Simulation summary

[PBE+U] K3AgCr2O8 (P-3m1) (remark: doubtful): hole mass (harmonic mean over directions) = 5.387 m_e
[PBEsol] Ge3Si3N8 (R3), -2.4% uniaxial strain along [0001] (remark: doubtful): hole mass (harmonic mean over directions) = 1.314 m_e, energy relative to the unstrained cell = 8.192 meV/atom
[PBE] aluminum tantalate (C2/m), under biaxial strain of +0.75% in the (001) plane (remark: doubtful): hole mass (harmonic mean over directions) = 2.916 m_e
[PBE] marcasite-type RuAs2 (Pnnm), +1.5% uniaxial strain along [010], other dimensions held: hole mass (harmonic mean over directions) = 0.284 m_e, energy relative to the unstrained cell = 4.237 meV/atom, uniaxial stress, positive in tension = 5.126 GPa
[LDA] CaAl2HfO6 (R32): hole mass (harmonic mean over directions) = 0.923 m_e
[GFN1-xTB (tight binding)] GeSi4C5 (I-4): hole mass (harmonic mean over directions) = 0.701 m_e
[PBE] Zn5S2SeTe2 (C2221): hole mass (harmonic mean over directions) = 0.252 m_e, energy relative to the Imm2 order = -1.178 meV/atom
[revPBE] SnSiC2 (P63mc), +4.5% shear deformation between [1-100] and [0001]: hole mass (harmonic mean over directions) = 0.517 m_e
[PBEsol] monoclinic hafnia (P21/c), under biaxial strain of +2% in the (001) plane (remark: doubtful): hole mass (harmonic mean over directions) = 2.293 m_e
[PBE] Y3AlO6 (R3), -3.6% axial strain in the [11-20] direction (remark: doubtful): hole mass (harmonic mean over directions) = 2.197 m_e
[r2SCAN] Y2InGaO6 (P-6m2), fixed Sc2InGaO6 cell (remark: doubtful): hole mass (harmonic mean over directions) = 1.309 m_e
[r2SCAN+rVV10] CrSb2F12 (P-1): hole mass (harmonic mean over directions) = 2.556 m_e, largest spin moment on one atom = 3.698 μB
[PBEsol] LuPb2NbO6 (P4/mmm) (remark: doubtful): hole mass (harmonic mean over directions) = 0.795 m_e
[PBEsol] In4TeSeS2, sheet, +1% uniaxial strain in its plane, at right angles to a shortest lattice vector: hole mass (harmonic mean over directions) = 0.293 m_e
[PBE] GeCP2H5I3 (Amm2), fixed SnCP2H5I3 cell: hole mass (harmonic mean over directions) = 0.913 m_e
[r2SCAN] ScPb2NbO6 (Pmm2) (remark: doubtful): hole mass (harmonic mean over directions) = 0.600 m_e